At the r2SCAN+rVV10 level, the short-circuited Pd/PbZr0.5Ti0.5O3/Pd heterostructure (tetragonal P4mm film, all layers (001)-oriented) (17 cation planes thick, ending in (Zr,Ti)O2, ordered alloy, fcc Pd strained to fit the film, abrupt single-domain model, at the interface that the polarization points away from) (remark: not checked against measurements) shows an interfacial Ti–Pd contact density (Ti in the film, Pd in the electrode) of 12.6 per nm², a smallest interatomic separation between film-side Ti and electrode-side Pd of 3.14 Å and an average Ti–Pd contact length (Ti in the film, Pd in the electrode) of 3.14 Å.